Computed values

crystal; space group; theory; result
tetragonal Ni9MgSb2; P4/mmm; DFT (r2SCAN); "average Bader volume per Mg atom 4.8 Å^3; average Bader volume per Ni atom 12.3 Å^3; average Bader volume per Sb atom 16.0 Å^3"
monoclinic Cr2Li4Si3O10; C2/c; r2SCAN+U; "average Bader volume per Li atom 3.3 Å^3; average Bader volume per Cr atom 11.3 Å^3; average Bader volume per Si atom 2.8 Å^3; average Bader volume per O atom 16.3 Å^3"
monoclinic cerium disulfide; -; DFT (r2SCAN); "average Bader volume per Ce atom 19.3 Å^3; average Bader volume per S atom 24.1 Å^3"
C4H14N2O7S2Zn; P-1; r2SCAN+rVV10; "average Bader volume per N atom 10.0 Å^3; average Bader volume per H atom 4.2 Å^3; average Bader volume per Zn atom 10.6 Å^3; average Bader volume per C atom 8.0 Å^3; average Bader volume per O atom 15.7 Å^3; average Bader volume per S atom 13.6 Å^3"
tetragonal Ga4Cu3ScY2; P-4m2; DFT (r2SCAN); "average Bader volume per Y atom 16.3 Å^3; average Bader volume per Sc atom 12.0 Å^3; average Bader volume per Cu atom 18.2 Å^3; average Bader volume per Ga atom 20.6 Å^3"
Sc4Hf3NbN8; R-3m; DFT (r2SCAN); "average Bader volume per Sc atom 8.8 Å^3; average Bader volume per Hf atom 10.7 Å^3; average Bader volume per Nb atom 11.8 Å^3; average Bader volume per N atom 12.8 Å^3"
tetragonal In2AuLa3; P4/mmm; DFT (r2SCAN); "average Bader volume per La atom 25.1 Å^3; average Bader volume per Au atom 31.0 Å^3; average Bader volume per In atom 35.3 Å^3"
tetragonal Rh9FeTi2; P4/mmm; DFT (r2SCAN); "average Bader volume per Ti atom 8.8 Å^3; average Bader volume per Fe atom 10.0 Å^3; average Bader volume per Rh atom 15.3 Å^3"
tetragonal Bi3Pd4CaSr2; P-4m2; r2SCAN+rVV10; "average Bader volume per Sr atom 20.8 Å^3; average Bader volume per Ca atom 14.4 Å^3; average Bader volume per Pd atom 26.0 Å^3; average Bader volume per Bi atom 30.7 Å^3"
triclinic AuK4Rb2O; P1; DFT (r2SCAN); "average Bader volume per Rb atom 46.0 Å^3; average Bader volume per K atom 49.1 Å^3; average Bader volume per Au atom 69.9 Å^3; average Bader volume per O atom 22.9 Å^3"
tetragonal PtEu2BaO5; P-4b2; DFT (r2SCAN); "average Bader volume per Ba atom 22.6 Å^3; average Bader volume per Eu atom 14.7 Å^3; average Bader volume per Pt atom 18.0 Å^3; average Bader volume per O atom 12.5 Å^3"
LuZnSn2; P4/nmm; DFT (r2SCAN); "average Bader volume per Lu atom 16.2 Å^3; average Bader volume per Zn atom 17.4 Å^3; average Bader volume per Sn atom 27.7 Å^3"
orthorhombic In2Co2Zr3; Cmmm; DFT (r2SCAN); "average Bader volume per Zr atom 16.4 Å^3; average Bader volume per Co atom 16.1 Å^3; average Bader volume per In atom 25.8 Å^3"
La6RuZn5; Immm; DFT (r2SCAN); "average Bader volume per La atom 24.6 Å^3; average Bader volume per Ru atom 29.6 Å^3; average Bader volume per Zn atom 26.2 Å^3"
La8Ge5Si; I-4; DFT (r2SCAN); "average Bader volume per La atom 24.9 Å^3; average Bader volume per Ge atom 35.7 Å^3; average Bader volume per Si atom 35.6 Å^3"
orthorhombic CoZrSi3; Cmmm; DFT (r2SCAN); "average Bader volume per Zr atom 13.8 Å^3; average Bader volume per Co atom 14.8 Å^3; average Bader volume per Si atom 15.2 Å^3"
orthorhombic NbHfSi2; Pmc21; DFT (r2SCAN); "average Bader volume per Hf atom 13.8 Å^3; average Bader volume per Nb atom 15.6 Å^3; average Bader volume per Si atom 17.5 Å^3"
Nb14WRh; Cmmm; DFT (r2SCAN); "average Bader volume per Nb atom 17.1 Å^3; average Bader volume per W atom 20.5 Å^3; average Bader volume per Rh atom 20.4 Å^3"
tetragonal SnNi12Ge3; P4/mmm; DFT (r2SCAN); "average Bader volume per Ni atom 10.9 Å^3; average Bader volume per Sn atom 14.4 Å^3; average Bader volume per Ge atom 12.4 Å^3"
monoclinic Sc5O6; C2/m; DFT (r2SCAN); "average Bader volume per Sc atom 9.2 Å^3; average Bader volume per O atom 13.6 Å^3"
orthorhombic Cu4HfY2Ge4; Immm; DFT (r2SCAN); "average Bader volume per Y atom 14.6 Å^3; average Bader volume per Hf atom 15.9 Å^3; average Bader volume per Cu atom 13.9 Å^3; average Bader volume per Ge atom 20.8 Å^3"
hexagonal Ti6Ge2Si; P-62m; DFT (r2SCAN); "average Bader volume per Ti atom 12.1 Å^3; average Bader volume per Ge atom 24.3 Å^3; average Bader volume per Si atom 23.1 Å^3"
hexagonal Y2TeSe; P63/mmc; r2SCAN+rVV10; "average Bader volume per Y atom 16.6 Å^3; average Bader volume per Te atom 39.6 Å^3; average Bader volume per Se atom 31.7 Å^3"
Mg3PdGa; Pmmn; DFT (r2SCAN); "average Bader volume per Mg atom 7.2 Å^3; average Bader volume per Pd atom 37.1 Å^3; average Bader volume per Ga atom 35.0 Å^3"
tetragonal AgRuSc2; P4/mmm; DFT (r2SCAN); "average Bader volume per Sc atom 11.1 Å^3; average Bader volume per Ru atom 24.9 Å^3; average Bader volume per Ag atom 25.7 Å^3"
Ca6Cr2N6H; R-3; DFT (r2SCAN); "average Bader volume per Ca atom 12.6 Å^3; average Bader volume per Cr atom 10.4 Å^3; average Bader volume per N atom 17.1 Å^3; average Bader volume per H atom 14.3 Å^3"
monoclinic TiMnLa2S6; P21/c; DFT (r2SCAN); "average Bader volume per La atom 20.4 Å^3; average Bader volume per Mn atom 11.0 Å^3; average Bader volume per Ti atom 9.0 Å^3; average Bader volume per S atom 25.8 Å^3"
hexagonal Ga3CuY3Ge2; P-62m; DFT (r2SCAN); "average Bader volume per Y atom 15.9 Å^3; average Bader volume per Cu atom 16.6 Å^3; average Bader volume per Ga atom 19.8 Å^3; average Bader volume per Ge atom 26.3 Å^3"
cubic BiHgSrRb; F-43m; r2SCAN+rVV10; "average Bader volume per Rb atom 25.7 Å^3; average Bader volume per Sr atom 23.0 Å^3; average Bader volume per Hg atom 38.8 Å^3; average Bader volume per Bi atom 53.9 Å^3"
niobium; -; DFT (r2SCAN); average Bader volume per Nb atom 18.0 Å^3
monoclinic Ca3Tl2I8; C2/m; r2SCAN+rVV10; "average Bader volume per Tl atom 34.1 Å^3; average Bader volume per Ca atom 14.6 Å^3; average Bader volume per I atom 53.3 Å^3"
triclinic Ag2Sc13; P-1; DFT (r2SCAN); "average Bader volume per Sc atom 21.0 Å^3; average Bader volume per Ag atom 37.2 Å^3"